GGA-PBEsol gives KCoO2 (space group No. 129) (+2% biaxial strain in the (001) plane, other dimensions held) (remark: not the ground state) a wavenumber of the lowest-lying optical phonon at the Brillouin zone centre (negative if imaginary) of 94.66 cm-1.

PET-OMat-S+D3(BJ) (machine-learned potential) predicts that HgZn7S6Te2 (space group P3m1) (+1% biaxial strain in the (0001) plane) has an E(ε) − E(0) of 1.606 meV/atom and a ⟨σ∥⟩ (tension positive) of 1.139 GPa.

LDA predicts that BaRhPO6 (space group No. 149) (remark: doubtful) has an E_f of -2.1 eV atom⁻¹.

PET-OMat-S (machine-learned potential) gives CuIn4AlSe8 (space group No. 111) an E_f of -0.6 eV atom⁻¹.